First-principles data

With PBE, we obtain for FeNiB2 (space group Pmc21, #26) (uniaxially strained by -0.75% along [100]) an energy relative to the unstrained cell of 0.578 meV/atom and a uniaxial stress, positive in tension of -2.370 GPa.
Calculations on calcite LuBO3 (space group R-3c) (+2% biaxial strain in the (0001) plane, other dimensions held) with r2SCAN (remark: doubtful) yield an energy relative to the unstrained cell of 10.13 meV/atom.
With PBEsol, we obtain for Ba3ZrTi2O9 (space group P4mm, #99) (-1.2% (001) biaxial strain) an energy relative to the unstrained cell of 3.322 meV/atom and a mean in-plane stress, positive in tension of -3.081 GPa.
Calculations on CoPtNi2Si4 (space group Pm) (-1% uniaxial strain along [001]) with GFN1-xTB (tight binding) (remark: doubtful: it relaxed to a cell whose proportions differ from the given one's by over 8%) yield an energy relative to the unstrained cell of 0.416 meV/atom and a uniaxial stress, positive in tension of -1.021 GPa.
Calculations on a sheet of WSSe (-0.5% biaxial strain in its plane) with GFN1-xTB (tight binding) yield an energy relative to the unstrained cell of 0.620 meV/atom and a mean in-plane stress, positive in tension of -0.662 N/m.
With PET-OMAD-S (machine-learned potential), we obtain for a sheet of Pt2SSe3 (-1% biaxial strain in its plane) an energy relative to the unstrained cell of 1.884 meV/atom and a mean in-plane stress, positive in tension of -0.789 N/m.
Calculations on WMoO6 (space group P21/m) (+3% biaxial strain in the (001) plane) with PBE (remark: doubtful) yield an energy relative to the unstrained cell of 18.04 meV/atom.
With PBE+SOC, we obtain for rock-salt SnTe (space group Fm-3m, #225) (-1% (110) biaxial strain) an energy relative to the unstrained cell of 1.765 meV/atom and a mean in-plane stress, positive in tension of -0.872 GPa.
With r2SCAN, we obtain for K6Si2O7 (space group P21/c, #14) (+2.4% axial strain along [010] at fixed cross-section) an energy relative to the unstrained cell of 2.519 meV/atom and a uniaxial stress, positive in tension of 1.934 GPa.
With rigid-ion Morse (force field), we obtain for BaCaTi2O6 (space group P4/mmm) (+1.8% shear strain between [110] and [001]) an energy relative to the unstrained cell of 1.461 meV/atom and a shear stress of 2.145 GPa.
Calculations on ZnO (space group P4/mmm) (-1.2% biaxial strain in the (001) plane) with LDA yield an energy relative to the unstrained cell of 8.512 meV/atom.
Calculations on GeSiN2O (space group Cm, #8) ((001)-plane biaxial strain: +3%, cell clamped out of plane) with PET-OMat-S (machine-learned potential) yield an energy relative to the unstrained cell of 20.96 meV/atom and a mean in-plane stress, positive in tension of 8.633 GPa.
Calculations on In3GaTe2Se2 (space group F222, #22) (uniaxially strained by +2% along [001]) with PBEsol yield an energy relative to the unstrained cell of 1.147 meV/atom and a uniaxial stress, positive in tension of 0.806 GPa.
With PBEsol+D3(BJ), we obtain for rutile GeO2 (+1.5% (001) biaxial strain) an energy relative to the unstrained cell of 4.705 meV/atom and a mean in-plane stress, positive in tension of 5.534 GPa.
With PET-MAD-S 1.6 (machine-learned potential), we obtain for CdZn2Te3 (space group I-4m2, #119) (shear strain of +3% between the [001] and [110] directions) an energy relative to the unstrained cell of 2.147 meV/atom and a shear stress of 0.743 GPa.
Calculations on hexagonal BN (-2% (0001) biaxial strain) with LDA yield an energy relative to the unstrained cell of 26.60 meV/atom and a mean in-plane stress, positive in tension of -26.09 GPa.
With PET-MAD-S 1.6 (machine-learned potential), we obtain for a free-standing 2D crystal of Sb3GaSe4Te2 (-0.5% in-plane biaxial strain) an energy relative to the unstrained cell of 0.233 meV/atom and a mean in-plane stress, positive in tension of -0.285 N/m.
Calculations on cubic perovskite CsPbBr3 (shear strain of +3.6% between the [001] and [110] directions) with CHGNet 0.3.0 (machine-learned potential) yield an energy relative to the unstrained cell of 0.280 meV/atom and a shear stress of 0.052 GPa.
With PET-OMat-S (machine-learned potential), we obtain for Co7Ge2Si2 (space group P3m1, #156) (+1% (10-10) biaxial strain) an energy relative to the unstrained cell of 1.676 meV/atom and a mean in-plane stress, positive in tension of 2.251 GPa.
With PBE, we obtain for SnGe2Si3N8 (space group C2, #5) (-2.4% (001) biaxial strain) an energy relative to the unstrained cell of 18.12 meV/atom and a mean in-plane stress, positive in tension of -10.41 GPa.
With PET-OMAD-S+D3(BJ) (machine-learned potential), we obtain for SbSeI (space group Pnma, #62) (+1.2% (100) biaxial strain) an energy relative to the unstrained cell of 1.221 meV/atom and a mean in-plane stress, positive in tension of 0.515 GPa.
With EAM (force field), we obtain for Fe2PdNi (space group P4/mmm) (+3% biaxial strain in the (001) plane) an energy relative to the unstrained cell of 5.443 meV/atom and a mean in-plane stress, positive in tension of 1.695 GPa.
With HSE06, we obtain for ordered Na0.5Li0.5S (space group P63/mmc, #194) (+1.5% (0001) biaxial strain) (remark: doubtful: it includes the strain energy of another functional's geometry) an energy relative to the unstrained cell of 2.868 meV/atom.
With PET-OMat-S (machine-learned potential), we obtain for Ca2Ag3Ga3 (space group Pm, #6) (-1.5% (010) biaxial strain) an energy relative to the unstrained cell of 2.131 meV/atom and a mean in-plane stress, positive in tension of -1.065 GPa.
With SevenNet-0 (machine-learned potential), we obtain for TiSe2O6 (space group P21/c, #14) (+3% (100) biaxial strain) an energy relative to the unstrained cell of 1.556 meV/atom and a mean in-plane stress, positive in tension of 0.596 GPa.
With PBE, we obtain for Ga4P3N (space group Cm, #8) ((010)-plane biaxial strain: +2.4%, cell clamped out of plane) an energy relative to the unstrained cell of 13.26 meV/atom and a mean in-plane stress, positive in tension of 4.605 GPa.
With PET-OMat-S (machine-learned potential), we obtain for RuCo3Si4 (space group R3, #146) (shear strain of +1.5% between the [0001] and [1-100] directions) an energy relative to the unstrained cell of 0.831 meV/atom and a shear stress of 1.567 GPa.
With PBEsol, we obtain for In3As2Sb (space group P3m1, #156) (shear strain of +2.4% between the [1-100] and [0001] directions) an energy relative to the unstrained cell of 1.050 meV/atom and a shear stress of 0.463 GPa.
Calculations on a free-standing 2D crystal of TiSTe (+0.75% in-plane uniaxial strain perpendicular to the shortest lattice vector) with PET-OMat-S (machine-learned potential) yield an energy relative to the unstrained cell of 0.335 meV/atom and a uniaxial stress, positive in tension of 0.395 N/m.
Calculations on a sheet of Sb2SeTe2 (+1.5% biaxial strain in its plane) with PET-OMat-S (machine-learned potential) yield an energy relative to the unstrained cell of 3.049 meV/atom and a mean in-plane stress, positive in tension of 1.003 N/m.
With r2SCAN, we obtain for SnGe5N8 (space group R-3m) (-0.8% biaxial strain in the (11-20) plane) an energy relative to the unstrained cell of 2.684 meV/atom and a mean in-plane stress, positive in tension of -4.532 GPa.
Calculations on InGa2AlSb4 (space group R3m, #160) (uniaxially strained by -3% along [0001]) with r2SCAN yield an energy relative to the unstrained cell of 8.112 meV/atom and a uniaxial stress, positive in tension of -2.821 GPa.